A S self-interstitial (Sᵢ) in CaCu₂S₂ [P-3m1, trigonal] was studied in r²SCAN with HSE06 band edges (remark: further charges may be stable), where its (2−/0) level relative to the valence band maximum equals 1.80 eV and its (2−/0) level's depth below the conduction band minimum equals 0.62 eV.
YCo₅(0001) surface [P6/mmm, hexagonal] (terminated by 3 Co over YCo₂) was studied in DFT (r2SCAN), where its work function φ equals 4.44 eV.
As measured, LuVO4 (I41/amd) has a band gap of 3.8 eV (single crystal). scheelite lutetium orthovanadate was studied in DFT (r2SCAN), where its calculated minimum direct band gap equals 2.94 eV.
Within DFT (r2SCAN), Be₂Si₂AsP₃ [C2, monoclinic] is found to have an energy above hull (E_hull) of 4 meV atom⁻¹, an atomization energy per atom of 4.15 eV/atom and a density of 2.92 g cm⁻³.
Zr vacancy in BaZrN2 [P4/nmm] (in the growth that favours it most) was studied in r²SCAN with HSE06 band edges (remark: further charges may be stable), where its E_f(q = -4, E_F = E_VBM) equals 10.44 eV.
Within r²SCAN with HSE06 band edges, N substituting for O (NO) in Sr₄Hf₃SnO₁₂ [P-1, triclinic] (2i site at (0.22, 0.28, 0.46), under the growth conditions most favorable for the defect) is found to have a ΔH_f (E_F = E_VBM + E_g/2) of 2.21 eV.
Within DFT (r2SCAN), the (11-3) surface of La2ZnIrO6 [P21/c] (ending in O over 3 O, from the bulk band edges) is found to have an electron affinity χ of 4.35 eV.
Ba₂FeO₃F(100) surface [P4/nmm, tetragonal] (terminated by Ba₂FeO₃F over Ba₂FeO₃F) was studied in r²SCAN+U, where its specific surface energy equals 0.86 J m-2.